Computed values

An O atom (bonded to 3 In and 1 Zn; to 2 In and 2 Zn without the defect; 2.27 Å from the defect) at an O vacancy (charge 0; the missing O was bonded to 2 In and 2 Zn; nearest metals In at 1.4 Å, Zn at 1.8 Å, In at 2.4 Å, Zn at 2.8 Å and In at 3.8 Å) in amorphous InGaZnO4 was studied in LAK on r²SCAN geometries (remark: such values missed their lab check; a learned potential made the glass), where its quadrupole coupling C_Q of ¹⁷O equals -3.50 MHz.